Simulation summary

monolayer GaSe on graphite by r2SCAN+rVV10 with HSE06 band edges (remark: this method failed a lab check: a barrier's change between two contacts, against spectra) -> Φ_Bn 1.21 eV, Φ_Bp 1.777 eV
bilayer Mg3Si2O5(OH)4 by r2SCAN+rVV10 (remark: this method failed a lab check: normal stiffness) -> normal stiffness K_n 75.4 GPa/nm